W2HfN (P4/nmm) by AM05 (remark: doubtful: it includes the strain energy of another functional's geometry) => energy of formation -0.86 eV/atom
ordered Cs0.5K1.5S (I-42d) by DFT (PBEsol) => energy of formation -1.06 eV/atom